Calculated properties

Compound & Symmetry & Case & Method & Remark & Result \\
\hline
clean Si(001)-2×1 & - & gain peak (mostly the As-H stretch of AsH2 bonded to Si) in the infrared difference spectrum (after less before, reacting groups only, field normal to the surface, 20 cm-1 line width) of the step AsH3(g) → AsH2* + H* (at the two atoms of one dimer (bare Si and bare Ge)), 2.4 nm² cell & r²SCAN+rVV10 & the product may have lower forms & band position (harmonic approximation) 2148 cm⁻¹ \\
quartz (SiO$_{2}$) & P3$_{2}$21, #154 & Cu–N complex (Cu$_\text{i}$–N$_\text{O}$), charge +2, C1 symmetry, local vibrational mode: the only one, in a phonon gap & PBEsol at r²SCAN's lattice & its lab check passed, but had no case like this & harmonic wavenumber ν̃ 953 cm⁻¹ \\
(0001) face of beta-Si$_{3}$N$_{4}$ carrying 6.0 NH$_{2}$ sites and 6.0 NH sites per nm² & - & band of the antisymmetric Si-N stretch of NH bonded to two Si (one mode per cell) at the reacting site after the step N-H* + SiMe3(NMe2) → N-SiMe2(NMe2)* + CH4, slab model with a cell area of 1.5 nm² & PBEsol & such values missed their lab check in r2SCAN+rVV10; the product may have lower forms & band position (harmonic approximation) 959 cm⁻¹ \\